When H at an interstitial site in low-density amorphous InGaZnO₄, ρ = 5.53 g cm⁻³ (average over sites) is calculated with HSE06 (relaxed in HSE06) (remark: a learned potential made the glass; not checked against measurements; the RPA puts such levels lower in energy; some of its traps are shallow in r2SCAN, and may ionise in a larger cell), the transition level below conduction band (+1/-1) is -0.43 eV and the transition level below conduction band (+1/-1, after any downhill hop at each charge) is -0.45 eV.